Simulation summary

An arsenic substitutional on sulfur (AsS) (next to 1 Hf and 2 Sn) in Hf2NbSnS8 (space group P2/m, #10) (1 in 16) was studied in HISS, where its electronic DOS in a window of about ±0.4 eV centered on the Fermi energy equals 0.108 states/eV per atom.
Within DFT (PBEsol), a platinum substitutional on palladium (PtPd) (site 1 of 2) in RhPd3 (space group I4/mmm, #139) (1 in 24) is found to have an electronic DOS in a window of about ±0.4 eV centered on the Fermi energy of 1.632 states/eV per atom, a degree of spin polarisation around E_F of -1.67 %, a cell spin magnetic moment of 5.279 Bohr magnetons and a maximum site-projected spin moment of 0.363 Bohr magnetons.
A neutral titanium-site vacancy (VTi) (next to 4 C and 2 O) in Ti4C3O (space group Cmmm, #65) (32-atom cell) was studied in HSEsol, where its electronic DOS in a window of about ±0.4 eV centered on the Fermi energy equals 0.203 states/eV per atom.
Pb substituting for Ca in CaCu3S3 (space group R-3) (1 in 4) was studied in DFT (PBEsol), where its electronic DOS in a window of about ±0.4 eV centered on the Fermi energy equals 0.585 states/eV per atom.
Within MS-PBEl, Nb2MnRu3 (space group P4/mmm, #123) is found to have an electronic DOS in a window of about ±0.4 eV centered on the Fermi energy of 0.619 states/eV per atom, a degree of spin polarisation around E_F of 9.61 % and a maximum site-projected spin moment of 3.822 Bohr magnetons.
A neutral platinum-site vacancy (VPt) (site 3 of 5) in MoCoPt14 (space group P4/mmm, #123) (32-atom cell) was studied in DFT (PBEsol), where its electronic DOS in a window of about ±0.4 eV centered on the Fermi energy equals 1.287 states/eV per atom, its degree of spin polarisation around E_F equals -9.74 % and its maximum site-projected spin moment equals 2.034 Bohr magnetons.
Ni substituting for Pt in RhPtAg (space group P4/nmm) (25% Ni) was studied in r2SCAN+rVV10, where its electronic DOS in a window of about ±0.4 eV centered on the Fermi energy equals 0.964 states/eV per atom.
Sn substituting for Ge in LaMnGe (space group P4/nmm) (1 in 8) was studied in DFT-LDA, where its electronic DOS in a window of about ±0.4 eV centered on the Fermi energy equals 0.965 states/eV per atom, its degree of spin polarisation around E_F equals -25.55 %, its cell spin magnetic moment equals 29.49 Bohr magnetons and its maximum site-projected spin moment equals 3.945 Bohr magnetons.
Ag5ZnIn (space group P4/mmm, #123) was studied in DFT (PBEsol), where its electronic DOS in a window of about ±0.4 eV centered on the Fermi energy equals 0.336 states/eV per atom.
Within DFT (PBEsol), a gadolinium substitutional on barium (GdBa) in cubic perovskite BaNbO3 (space group Pm-3m, #221) (1 in 8) is found to have an electronic DOS in a window of about ±0.4 eV centered on the Fermi energy of 0.417 states/eV per atom and a maximum site-projected spin moment of 6.564 Bohr magnetons.
Within r2SCAN+D3(BJ)-ATM+SOC, a neutral titanium-site vacancy (VTi) (next to 4 Ge and 6 Si) in Ti3TaGe2Si6 (space group C222, #21) (48-atom cell) is found to have an electronic DOS in a window of about ±0.4 eV centered on the Fermi energy of 0.284 states/eV per atom.
Within hybrid DFT (HSE06), Nb substituting for V (site 3 of 3) in V10Si6C (space group P-31m) (1 in 20) is found to have an electronic DOS in a window of about ±0.4 eV centered on the Fermi energy of 0.474 states/eV per atom.